{"formula": "Mg(CO2)(SO4)", "sg": "Imm2", "xc": "an optimally tuned hybrid (PBE-based)", "calculated optimally tuned hybrid-functional separation between the lowest direct gap and the fundamental gap [eV]": 0.00, "tuned short-range Fock exchange fraction α [%]": 43.5, "second central moment of the Wannier function used in the tuning procedure [Å²]": 3.23}
{"formula": "Tl2Hg2CdTe4", "sg": "C2", "xc": "DFT-PBEsol", "formation enthalpy [eV atom⁻¹]": -0.21}